Calculated properties

According to transition-state theory with Eckart tunneling on r2SCAN-D4//ωB97X-D3(BJ), the gas-phase protolysis Ru(CH2CHCH2)2(cod) + N2H4 → Ru(CH2CHCH2)(NH2NH)(cod) + CH3CHCH2 (cod: 1,5-cyclooctadiene) (remark: the same calculation in ωB97M-V missed its lab check on rates; a far lower saddle may exist) has a log10 of the rate constant in cm³ molecule⁻¹ s⁻¹ (100 °C, high-pressure limit) of -23.5, a log10 of the rate constant in cm³ molecule⁻¹ s⁻¹ (200 °C, high-pressure limit) of -21.7, a log10 of the rate constant in cm³ molecule⁻¹ s⁻¹ (300 °C, high-pressure limit) of -20.4 and a log10 of the rate constant in cm³ molecule⁻¹ s⁻¹ (400 °C, high-pressure limit) of -19.5.
At the HSE06 level, Al_Zr near the a-ZrO$_{2}$/a-Al$_{2}$O$_{3}$ interface (interface 1, depth 1.3 Å into a-ZrO$_{2}$, 7 oxygen neighbors) (remark: one site in one model; involves a charge at which the stack's own anions bond to each other; not converged with the cell's size; this method missed its lab check; includes rebonding) shows a mass-weighted displacement ΔQ between the charge states (+1/-1) of 20.3 amu^½ Å.
According to optB86b-vdW on r2SCAN geometries, osmium substituting for nitrogen in tetragonal Ta$_{4}$N$_{3}$ in I4/mmm (ordered-vacancy NaCl-type structure, most stable of the symmetry-inequivalent sites) (remark: not checked against measurements) has a solution energy (against bulk Os and N2) of 8.68 eV.
According to HSE06 ΔSCF on r2SCAN geometries, a Ga atom (with a share of the trapped electrons; neighbours O at 1.88, 1.94 and 1.94 Å; nearest metal Ga at 2.41 Å; 3.41 Å from the defect) at interstitial H (charge -1; as a hydroxyl; nearest metals Ga at 2.4 Å, Ga at 2.5 Å, Ga at 2.7 Å, Ga at 3.3 Å and Ga at 3.3 Å) in amorphous Ga2O3 (remark: not checked against measurements; a learned potential made the glass; metals trap two of the electrons; includes a lasting rearrangement of the glass; without the cell's charged background, about 0.2 eV higher per unit of positive charge) has a core-level Ga 2p binding-energy shift (relative to its element's mean in the defect-free film) of -0.78 eV.
According to r²SCAN, Ga_Si substitutional defect at a 30° Shockley partial with Si core in cubic SiC (silicon carbide) in F$\bar{4}$3m (Burgers vector 1/6⟨112⟩, line along ⟨110⟩, glide plane (111), core structure: glide set, with its core atoms paired along the line, one defect per 12.3 Å of line) (remark: this method missed its lab check in Si) has a binding energy to the dislocation (positive if they attract, Fermi level 0.49 eV above the valence band) of 1.71 eV and a binding energy to the dislocation (positive if they attract, Fermi level 1.72 eV above the valence band) of 0.43 eV.
At the r2SCAN + T-matrix level, silicon in an interstitial position in c-boron phosphide (zero net charge) (remark: not checked against measurements) shows a lowest resonant phonon-scattering frequency (sharp or broad, from the scattering phase shifts) of 4.7 THz.
At the r2SCAN+rVV10 level, the band of the O-H stretch of hydrogen-bonded OH bonded to Si (2 modes per cell) at the reacting site after the step O-H* + MoO2Cl2 → O-MoO2Cl* + HCl on Si(111), with one OH on each top Si atom (1.2 nm² cell) (remark: an idealized termination; the product may have lower forms) shows a mean length of the stretching bonds of 0.971 Å, a Cartesian force constant between the bond's two atoms (along the bond) of 44.6 eV/Å² and a hydrogen-bond length from H to O of 1.89 Å.
According to r²SCAN, an O atom (bonded to 3 In; 3.70 Å from the defect) at an O vacancy (charge 0; the missing O was bonded to 1 In, 2 Ga and 1 Zn; nearest metals Ga at 1.8 Å, In at 1.8 Å, Zn at 2.5 Å, Ga at 2.5 Å and Ga at 3.5 Å) in amorphous oxide with a metal composition of In:Ga:Zn = 3:2:1 (remark: such values missed their lab check; a learned potential made the glass) has a quadrupole coupling C_Q of ¹⁷O of -4.49 MHz and a field-gradient asymmetry η of 0.76.
According to PBE0-D3(BJ)/SMD//B3LYP-D4, the reaction of H$_{3}$PO$_{4}$ with Al(OH)$_{2}$(OAlCl$_{2}$(H$_{2}$O))(H$_{2}$O) in water to give P(O)(OH)$_{2}$(OAlCl$_{2}$(H$_{2}$O)) and Al(OH)$_{3}$(H$_{2}$O) (1 molar in pure water, molecules treated as undissociated, explicit solvent omitted) (remark: checked against only a few measurements) has a Gibbs energy of reaction at 25 °C of 10.6 kJ/mol.
At the r2SCAN with half a core hole level, an O atom (neighbours Zn at 1.95 Å (which has 4 O), Zn at 2.04 Å (5 O), Zn at 2.05 Å (4 O), Zn at 2.11 Å (4 O); 1.92 Å from the defect) at an O vacancy (charge +2; the missing O was bonded to 4 Zn; nearest metals Zn at 1.9 Å, Zn at 2.0 Å, Zn at 2.1 Å, Zn at 2.5 Å and Zn at 2.9 Å) in amorphous In-Zn oxide (In:Zn = 1:5) (1 eV broadening, energy scale calibrated to ZnO's measured peak) (remark: such values missed their lab check; a learned potential made the glass) shows an onset of the O K-edge absorption (where the cross-section reaches 0.25 Mb) of 531.86 eV, a centroid of the O K-edge absorption (over 528 to 548 eV) of 538.38 eV, a peak energy of the O K-edge absorption (1st of 2 peaks) of 535.5 eV and a peak energy of the O K-edge absorption (2nd of 2 peaks) of 542.7 eV.
According to r²SCAN, hexagonal Re (rhenium) in P6$_{3}$/mmc (under (0001)[1$\bar{1}$00] shear, all other stress components relaxed) (remark: in r2SCAN the structure is unstable, or nearly so, even before it's strained) has a distance between the Re-Re neighbours that the load stretches most (at 7.9% shear strain) of 2.962 Å, a distance between the Re-Re neighbours that the load stretches most (at 8.4% shear strain) of 2.981 Å, a distance between the Re-Re neighbours that the load stretches most (at 8.8% shear strain) of 2.995 Å, a distance between the Re-Re neighbours that the load stretches most (at 9.2% shear strain) of 3.012 Å, a distance between the Re-Re neighbours that the load stretches most (at 9.6% shear strain) of 3.031 Å and a distance between the Re-Re neighbours that the load stretches most (at 10.5% shear strain) of 3.066 Å.
At the DD-PBE0 on HSE06 geometries level, the complex formed by carbon substituting for oxygen and zirconium substituting for aluminum in α-alumina in R$\bar{3}$c (charge 0, spin 1/2, about C1 symmetry, nucleus: Al with 6 O at 1.85 to 1.98 Å, 4.56 Å from the atom with the most spin) (remark: the isotropic part lacks core polarization) shows an isotropic ²⁷Al hyperfine coupling a of 6.43 MHz and an axial ²⁷Al hyperfine coupling b (A∥ = a + 2b) of 0.81 MHz.
At the r²SCAN level, an O atom (bonded to 2 In and 2 Zn; to 2 In and 3 Zn without the defect; 2.87 Å from the defect) at an O vacancy holding two H (charge 0; as two H on metals; the missing O was bonded to 2 In and 2 Zn; nearest metals In at 2.1 Å, Zn at 2.2 Å, Zn at 2.4 Å, In at 2.8 Å and Zn at 3.0 Å) in amorphous In-Zn oxide (In:Zn = 1:2) (remark: such values missed their lab check; a learned potential made the glass; includes a lasting rearrangement of the glass) shows a quadrupole coupling C_Q of ¹⁷O of 1.63 MHz and a field-gradient asymmetry η of 0.76.
According to B3LYP-D4/C-PCM with no outer waters, [Sc(C$_{2}$O$_{4}$)(OH)(H$_{2}$O)$_{4}$] in water (pentagonal bipyramidal, singlet, ligand bound by 2 carboxyl O; ligand, in any protonation state: oxalate) has a bond length from Sc to the ligand's carboxyl O of 2.159 Å, a bond length from Sc to hydroxide of 1.953 Å, a shortest bond length from Sc to water of 2.258 Å and a longest bond length from Sc to water of 2.314 Å.
At the LAK with a full core hole on r2SCAN geometries level, an O atom (of a hydroxyl; neighbours In at 2.16 Å (which has 6 O), In at 2.25 Å (5 O); H at 0.981 Å; 0.98 Å from the defect) at interstitial H (charge +1; as a hydroxyl; nearest metals In at 2.6 Å, In at 2.6 Å, In at 2.6 Å, In at 2.8 Å and In at 3.4 Å) in amorphous In-Zn oxide (In:Zn = 5:1) (1 eV broadening, energy scale calibrated to ZnO's measured peak) (remark: not checked against measurements; a learned potential made the glass) shows a peak cross-section of the O K-edge absorption (1st of 3 peaks) of 0.97 Mb, a peak cross-section of the O K-edge absorption (2nd of 3 peaks) of 0.90 Mb and a peak cross-section of the O K-edge absorption (3rd of 3 peaks) of 0.40 Mb.
At the ωB97X-D3(BJ) level, the gas-phase protolysis Ti(N(CH3)2)3Cp + CH3OH → Ti(N(CH3)2)2(CH3O)Cp + HN(CH3)2 shows a reaction entropy at 298 K and 1 bar of 4.7 J/(mol K) and a zero-point contribution to the reaction enthalpy of 2.9 kJ/mol.